DFT results

When BaKSb in P4/nmm, #129 is calculated with r²SCAN (remark: doubtful), the harmonic mean of the directional hole effective masses is 1.098 m₀.
When KHSe in R3m, #160 is calculated with GGA-PBEsol, the harmonic mean of the directional hole effective masses is 0.753 m₀, the elastic stiffness coefficient c11 is 24.50 GPa, the elastic stiffness coefficient c12 is 14.28 GPa, the elastic stiffness coefficient c13 is 9.15 GPa and the elastic stiffness coefficient c33 is 18.16 GPa.
When Li4CaP2 in R-3m, #166 is calculated with GGA-PBEsol, the harmonic mean of the directional hole effective masses is 0.405 m₀, the G_H is 40.29 GPa, the aggregate Young's modulus Y (VRH) is 93.87 GPa, the elastic stiffness coefficient c11 is 115.2 GPa and the elastic stiffness coefficient c12 is 21.90 GPa.
We ran GGA-PBEsol on Cd2Mg2Se2TeS in P1, #1 and found that its harmonic mean of the directional hole effective masses is 0.352 m₀, its G_H is 14.90 GPa, its aggregate Young's modulus Y (VRH) is 40.52 GPa, its highest zone-center phonon frequency of the computed cell is 320.6 cm^-1, its formation energy referenced to the Cc phases of MgCdSeTe and MgCdSeS is 10.57 meV/atom and its ν_H is 0.360.